First-principles data

Q: What does HSE06 give for the (110) Ni5 Ti3 surface (P4/mmm, tetragonal) (d<sub>slab</sub> = 8.7 Å) (remark: doubtful: it includes the strain energy of another functional's geometry)?
A: The surface energy γ is 1.99 J/m^2.

Task: estimate the PET-MAD-S 1.6 (machine-learned potential) result for neutral V<sub>Ir</sub> in Ir1 Mg5 Pt4 (P4/mmm, tetragonal) (pure-element reservoirs, 40-atom supercell).
Answer: ΔE<sub>f</sub> 0.66 eV

Q: What does PBEsol give for Ca1 I4 Li2 (C2/m, monoclinic) (remark: without LO-TO splitting)?
A: The highest Γ-point phonon frequency is 316 cm-1.

Q: What does PBEsol give for a neutral W vacancy (site 3 of 6) in TaNbW14 (Cmmm) (32-atom cell, from the pure elements)?
A: The ΔE<sub>f</sub> is 3.76 eV.

Task: estimate the r2SCAN result for a neutral Se vacancy (site 2 of 2) in BeZnSe2 (Pmc21) (32-atom cell, from the pure elements).
Answer: ΔE<sub>f</sub> 3.71 eV

Task: estimate the TM result for neutral Zr<sub>Sc</sub> in C1 Sc1 Sn1 Zr1 (P-6m2, hexagonal) (calculated in a cell of 32 atoms).
Answer: density of electronic states g(E) within roughly 0.4 eV on either side of the Fermi level 0.338 states/eV per atom

Task: estimate the r2SCAN result for Ta substituting for Ca in CaIrAl4Si2 (P4/mmm) (1 in 4).
Answer: a-axis length 4.081 angstrom, lattice parameter c 8.406 angstrom, average distance from the impurity site to the 16 nearest atoms 3.225 angstrom and change in cell volume per atom -2.538 %

Q: What does r2SCAN give for the (11-20) Ga4 Mg1 Sr1 surface (P-6m2, hexagonal) (d<sub>slab</sub> = 4.4 Å)?
A: The vacuum work function is 3.70 eV.

Q: What does PET-OMat-S (machine-learned potential) give for neutral As<sub>In</sub> (site 3 of 4) in Al3 As1 In4 Sb6 (P1, triclinic) (pure-element reservoirs, 28-atom supercell)?
A: The ΔE<sub>f</sub> is 1.15 eV.

Q: What does PET-OMAD-S (machine-learned potential) give for Ge1 Sc1 Zr1 (P4/nmm, tetragonal)?
A: The volume per atom is 20.1 Å³/atom.

Q: What does HSE06 give for Li<sub>2</sub>PbF<sub>6</sub> (lithium hexafluoroplumbate) (R3, rhombohedral)?
A: The a-axis length is 5.328 angstrom and the lattice parameter c is 14.05 angstrom.

Q: What does PBEsol give for neutral Si<sub>Co</sub> in Co2 Dy1 Si2 (I4/mmm, tetragonal) (calculated in a cell of 25 atoms)?
A: The density of electronic states g(E) within roughly 0.4 eV on either side of the Fermi level is 1.392 states/eV per atom, the spin polarization near the Fermi level is -57.03 %, the M<sub>tot</sub> per cell is 25.09 μ_B and the largest atomic spin magnetic moment is 4.794 μ_B.

Q: What does rev-vdW-DF2 give for Ba1 Pd1 Sn3 (I4mm, tetragonal)?
A: The density of electronic states g(E) within roughly 0.4 eV on either side of the Fermi level is 0.344 states/eV per atom.

Q: What does PBEsol give for Ga substituting for Sn in Sn2Nb2O7 (C2/m) (12.5% Ga) (remark: doubtful: it relaxed to a cell whose proportions differ from the given one's by over 8%)?
A: The M<sub>tot</sub> per cell is 1 μ_B and the largest atomic spin magnetic moment is 0.176 μ_B.

Task: estimate the r2SCAN result for the (100) Al2 Sc1 Si1 surface (I-4m2, tetragonal) (d<sub>slab</sub> = 5.8 Å).
Answer: density of electronic states g(E) within roughly 0.2 eV on either side of the Fermi level 0.607 states/eV per atom

Task: estimate the HSE06 result for a neutral Pt-on-Nb antisite (next to 10 Nb and 4 Pt) in Nb4Pt (Fmmm) (35-atom cell, Nb-rich) (remark: doubtful: it includes the strain energy of another functional's geometry).
Answer: ΔE<sub>f</sub> 0.46 eV

Q: What does PBEsol give for neutral V<sub>Si</sub> (site 4 of 7) in Ge1 Si7 (C2/m, monoclinic) (calculated in a cell of 48 atoms)?
A: The average outward displacement of the defect's nearest neighbors is -0.478 angstrom and the greatest distance moved by any host atom is 1.129 angstrom.

Q: What does r2SCAN give for K<sub>Ba</sub> (9-fold site) in BaGe<sub>2</sub> (barium digermanide) (Pnma, orthorhombic) (on 1 of 16 sublattice sites)?
A: The a-axis length is 9.116 angstrom, the cell length b is 6.869 angstrom, the lattice parameter c is 11.71 angstrom, the average distance from the impurity site to the 9 nearest atoms is 3.525 angstrom and the change in cell volume per atom is -0.226 %.

Task: estimate the r2SCAN result for In<sub>B</sub> in B1 Na1 O4 Ti1 (I-4, tetragonal) (on 1 of 5 sublattice sites).
Answer: calculated maximum gap around the Fermi energy 4.305 eV and calculated gap between the highest occupied and lowest unoccupied levels 4.305 eV

Q: What does vdW-DF give for Ga7AlP4As4 (R3m) (remark: doubtful: it includes the strain energy of another functional's geometry)?
A: The formation enthalpy is -0.38 eV atom⁻¹.

Q: What does r2SCAN give for neutral V<sub>Rb</sub> in F6 Mg1 Mn1 Rb2 (P4/mmm, tetragonal) (calculated in a cell of 30 atoms) (remark: not the ground state)?
A: The average outward displacement of the defect's nearest neighbors is 0.051 angstrom and the greatest distance moved by any host atom is 0.124 angstrom.

Task: estimate the PBEsol result for the (110) surface of RuIr2NiAl4 (P4mm) (4.2 Å film).
Answer: vacuum work function 4.92 eV

Q: What does HSE06+D3(BJ) give for a neutral H interstitial in P (Amm2) (24-atom cell, from the pure elements) (remark: doubtful: it includes the strain energy of another functional's geometry)?
A: The ΔE<sub>f</sub> is 0.83 eV.

Task: estimate the r²SCAN+D3(BJ) result for a sheet of RhTeBr (P21/m) (2 layers) (remark: doubtful).
Answer: directionally averaged hole effective mass (harmonic mean) 0.858 m_0

Task: estimate the PBEsol result for Al1 Ga3 N2 P2 (R3m, rhombohedral).
Answer: C33 253.0 GPa, C44 52.39 GPa, ν<sub>VRH</sub> 0.290 and Vickers hardness (empirical model) 8.147 GPa

Q: What does HSE06 give for Ti2MnSeS5 (Cm)?
A: The total magnetic moment per atom is 0.33 μ_B/atom.

Q: What does PET-OMat-S (machine-learned potential) give for Al1 Cu4 (I4/m, tetragonal)?
A: The volume per atom is 12.2 Å³/atom.

Q: What does HSE06 give for neutral V<sub>Al</sub> (site 3 of 4) in Al5 Fe1 (P2<sub>1</sub>/m, monoclinic) (calculated in a cell of 36 atoms)?
A: The density of electronic states g(E) within roughly 0.4 eV on either side of the Fermi level is 0.250 states/eV per atom.

Task: estimate the HSE06+D3 result for Hf1 Pt3 Se8 (C2/m, monoclinic).
Answer: mean spacing of neighbouring layers 6.020 angstrom

Task: estimate the PBEsol result for neutral O<sub>i</sub> in Hf2 Mg3 N6 Ta1 (C2/m, monoclinic) (pure-element reservoirs, 36-atom supercell).
Answer: ΔE<sub>f</sub> 0.13 eV

Task: estimate the HSE06 result for the (110) Ag1 Cu7 surface (P4/mmm, tetragonal) (d<sub>slab</sub> = 9.2 Å).
Answer: density of electronic states g(E) within roughly 0.2 eV on either side of the Fermi level 0.212 states/eV per atom

Task: estimate the HISS result for the (010) Ca1 Mg2 S3 surface (Immm, orthorhombic) (d<sub>slab</sub> = 8.1 Å).
Answer: calculated bandgap energy 4.63 eV